Simulation summary

With DFT (LDA), we obtain for a bismuth substitutional on silicon (site 2 of 2) in Mg3FeAl9Si5 [P31m] (1 out of 15) a near-Fermi-level density of states (DOS, window half-width ≈ 0.4 eV) of 0.271 states/eV per atom.
With hybrid DFT (HSE06), we obtain for Hf3Zr2C2N3 [Cm] a near-Fermi-level density of states (DOS, window half-width ≈ 0.4 eV) of 0.204 states/eV per atom.
With r2SCAN+SOC, we obtain for an yttrium substitutional on calcium in CaZnIn5 [P4/mmm] (1 out of 4) a near-Fermi-level density of states (DOS, window half-width ≈ 0.4 eV) of 0.370 states/eV per atom.
With r2SCAN+SOC, we obtain for D019 MoIr3 a near-Fermi-level density of states (DOS, window half-width ≈ 0.4 eV) of 0.615 states/eV per atom.
With AM05, we obtain for a neutral nickel antisite on the aluminum site (12-fold site) in G-phase Ti6Ni7Al16 (supercell of 29 atoms) a near-Fermi-level density of states (DOS, window half-width ≈ 0.4 eV) of 0.493 states/eV per atom.
Calculations on a silicon substitutional on rhodium in L12 NbRh3 (with 16.7% silicon) with DFT (PBEsol) yield a near-Fermi-level density of states (DOS, window half-width ≈ 0.4 eV) of 0.821 states/eV per atom.
With GAM, we obtain for a zinc substitutional on titanium (12-fold site) in Ti5Te4 [I4/m] (1 out of 15) a near-Fermi-level density of states (DOS, window half-width ≈ 0.4 eV) of 0.768 states/eV per atom.
With HSEsol, we obtain for BaSrPd2Zn2 [P-3m1] a near-Fermi-level density of states (DOS, window half-width ≈ 0.4 eV) of 0.341 states/eV per atom.
Calculations on YNb2Pd9 [P4/mmm] with rMS-RPBEl yield a near-Fermi-level density of states (DOS, window half-width ≈ 0.4 eV) of 0.870 states/eV per atom.
Calculations on Sb substituting for Ge in Zr5SnGe2 [Fmmm] (1 in 8) with DFT (LDA) yield a near-Fermi-level density of states (DOS, window half-width ≈ 0.4 eV) of 0.966 states/eV per atom.
Calculations on a neutral palladium antisite on the nickel site (site 3 of 3) in PdNi3Se6 [R3] (supercell of 30 atoms) with DFT (PBEsol) yield a near-Fermi-level density of states (DOS, window half-width ≈ 0.4 eV) of 0.558 states/eV per atom.
Calculations on Ti2IrPtCu2Al2 [P-4m2] with hybrid DFT (HSE06) yield a near-Fermi-level density of states (DOS, window half-width ≈ 0.4 eV) of 0.429 states/eV per atom.
Calculations on a neutral vacant rhodium site (site 3 of 3) in Mo2IrRh5 [Amm2] (supercell of 32 atoms) with SOGGA yield a near-Fermi-level density of states (DOS, window half-width ≈ 0.4 eV) of 0.776 states/eV per atom.
Calculations on a neutral phosphorus antisite on the gallium site (site 3 of 5) in Ga5N3P2 [R3m] (supercell of 30 atoms) with mBEEF yield a near-Fermi-level density of states (DOS, window half-width ≈ 0.4 eV) of 0.037 states/eV per atom.
Calculations on Al substituting for Si in LaScRhSi2 [I-4m2] (1 in 10) with DFT (r2SCAN) yield a near-Fermi-level density of states (DOS, window half-width ≈ 0.4 eV) of 0.415 states/eV per atom.
Calculations on a bismuth substitutional on sulfur (site 1 of 2) in TaS2 [R-3m] (1 out of 16) with DFT (r2SCAN) yield a near-Fermi-level density of states (DOS, window half-width ≈ 0.4 eV) of 0.464 states/eV per atom.
Calculations on Au substituting for Ag in TiAg2Al9 [P4/mmm] (1 in 8) with DFT (LDA) yield a near-Fermi-level density of states (DOS, window half-width ≈ 0.4 eV) of 0.406 states/eV per atom.
Calculations on a chromium substitutional on palladium in PbPdO2 [Imma] (1 out of 8) with DFT (PBEsol) yield a near-Fermi-level density of states (DOS, window half-width ≈ 0.4 eV) of 0.159 states/eV per atom, a spin polarization around the Fermi energy of 24.79 %, a net spin magnetisation per cell of 3.681 μ_B and a maximum spin magnetic moment on a single atom of 2.712 μ_B.
With SCAN+rVV10, we obtain for HfSnS2Te2 [P3m1] a near-Fermi-level density of states (DOS, window half-width ≈ 0.4 eV) of 0.275 states/eV per atom.
Calculations on a niobium substitutional on zirconium in Zr4RhGe [I422] (1 out of 16) with r2SCAN+SOC yield a near-Fermi-level density of states (DOS, window half-width ≈ 0.4 eV) of 0.932 states/eV per atom.
Calculations on HfSb2 [P4/nmm] with DFT (r2SCAN) yield a near-Fermi-level density of states (DOS, window half-width ≈ 0.4 eV) of 0.325 states/eV per atom.
With r2SCAN+SOC, we obtain for Hg substituting for Al in hcp Al [P63/mmc] (1 in 48) a near-Fermi-level density of states (DOS, window half-width ≈ 0.4 eV) of 0.397 states/eV per atom.
With DFT (PBEsol), we obtain for Al substituting for Ga in CuGaGe [F-43m] (1 in 8) a near-Fermi-level density of states (DOS, window half-width ≈ 0.4 eV) of 0.334 states/eV per atom.
With AM05, we obtain for an aluminum substitutional on zinc (12-fold site) in Hf3Zn3N [Fd-3m] (1 out of 12) a near-Fermi-level density of states (DOS, window half-width ≈ 0.4 eV) of 0.579 states/eV per atom.
Calculations on an antimony substitutional on indium (site 2 of 2) in In3AlAs4 [R-3m] (1 out of 12) with hybrid DFT (HSE06) yield a near-Fermi-level density of states (DOS, window half-width ≈ 0.4 eV) of 0.381 states/eV per atom.
Calculations on IrPd2Zn5 [I4/mmm] with DFT (PBEsol) yield a near-Fermi-level density of states (DOS, window half-width ≈ 0.4 eV) of 0.292 states/eV per atom.
Calculations on a molybdenum substitutional on ruthenium in orthorhombic RuB2 (1 out of 8) with TM (remark: doubtful: the average over energy may be far from the value at the Fermi level itself, and can even change the other way) yield a near-Fermi-level density of states (DOS, window half-width ≈ 0.4 eV) of 0.204 states/eV per atom.
Calculations on Ni substituting for Co (site 4 of 5) in IrCo9 [P-6m2] (11.1% Ni) with DFT (PBEsol) yield a near-Fermi-level density of states (DOS, window half-width ≈ 0.4 eV) of 1.069 states/eV per atom, a spin polarization around the Fermi energy of -36.59 %, a net spin magnetisation per cell of 13.6 μ_B and a maximum spin magnetic moment on a single atom of 1.694 μ_B.
With hybrid DFT (HSE06), we obtain for a sodium substitutional on copper (site 1 of 2) in famatinite (Cu3SbS4) (1 out of 12) a near-Fermi-level density of states (DOS, window half-width ≈ 0.4 eV) of 0.025 states/eV per atom.
Calculations on a neutral vacant niobium site in NbAuAl [P-6m2] (supercell of 36 atoms) with DFT (PBEsol) yield a near-Fermi-level density of states (DOS, window half-width ≈ 0.4 eV) of 0.601 states/eV per atom.
With DFT (PBEsol), we obtain for a zinc substitutional on tin in Y10In3Sn3 [P-62m] (1 out of 6) a near-Fermi-level density of states (DOS, window half-width ≈ 0.4 eV) of 0.981 states/eV per atom.
With hybrid DFT (HSE06), we obtain for a lithium substitutional on zinc (next to 4 Ta and 8 Zn) in TaCuZn2 [P4mm] (1 out of 16) a near-Fermi-level density of states (DOS, window half-width ≈ 0.4 eV) of 0.340 states/eV per atom.